DFT results

With DFT-PBEsol, we obtain for lithium tantalum arsenide (Li7TaAs4) (C2/c) a mean atomic volume of 18.4 A^3/atom.
With MACE-MPA-0 (machine-learned potential), we obtain for TaNi6GeSi (P-6) a bulk modulus of 185 GPa.
With DFT-PBE, we obtain for sodium indate (R-3m) (+0.8% biaxial strain in the (0001) plane) a static dielectric constant of 11.5.
Calculations on WSSe (R3m) with GFN1-xTB (tight binding) yield a mean atomic volume of 17.7 A^3/atom.
Calculations on CuNi3 (Pm-3m) with revPBE yield an avg. Fermi velocity vF of 2.701 10⁵ m/s and a largest atomic spin magnetic moment of 0.553 Bohr magnetons.
With DFT (LDA), we obtain for AlB2-type titanium diboride an enthalpy of formation of -1.14 eV atom⁻¹. In experiments on it, the formation enthalpy is -71 kcal/mol, or -1.03 eV/atom (C32, hexagonal).
Calculations on titanium tantalum aluminum carbide (TiTa5Al2C4) (P3m1) (-0.8% uniaxial strain along [11-20]) with PET-MAD-S 1.6 (machine-learned potential) yield a strain energy of 0.691 meV/atom and a σ_uniaxial (tensile > 0) of -1.993 GPa.
Calculations on SnGeO4 (Cmmm) (+1.5% biaxial strain in the (010) plane) with WC (remark: doubtful: the result may owe much to the strain of another method's geometry) yield a theoretical energy band gap of 0.19 eV.
With DFT-PBE, we obtain for LiNiO6Cl (P312) (+1% biaxial strain in the (11-20) plane) a hole effective mass (harmonic mean over directions) of 4.211 m0, a strain energy of 0.677 meV/atom and a mean biaxial stress (tension positive) of 1.567 GPa.
With Stillinger-Weber (force field), we obtain for cadmium zinc selenide (CdZn2Se3) (Cc) a ΔE vs. Imm2 order of -0.708 meV/atom.
With HSE06@PBE, we obtain for ordered Cd0.75Hg0.25Te (Pm) a theoretical Eg (direct) of 0.871 eV. In experiments on Cd0.75Hg0.25Te (alloy, F-43m), the optical gap is 1.15 eV (film, electrodeposited as x = 0.72, annealed at 300 C with Hg loss, optical absorption).
Calculations on ordered Zr0.5Hf0.5O2 (P2_1/m) with DFT-PBEsol yield a theoretical energy band gap of 4.44 eV.
Calculations on Co2Pd (P-3m1) (-0.75% biaxial strain in the (0001) plane) with MEAM (force field) yield a strain energy of 1.569 meV/atom and a mean biaxial stress (tension positive) of -2.742 GPa.
With r2SCAN+rVV10, we obtain for W2Mo2Se7Te (Cm) (+0.75% biaxial strain in the (100) plane) a strain energy of 1.592 meV/atom and a mean biaxial stress (tension positive) of 1.593 GPa.
Calculations on Al2GaBN4 (P3m1) with rev-vdW-DF2 yield a theoretical energy band gap of 1.59 eV.
With PET-OMAD-S (machine-learned potential), we obtain for LiGeSi (R3m) a mean atomic volume of 18.4 A^3/atom.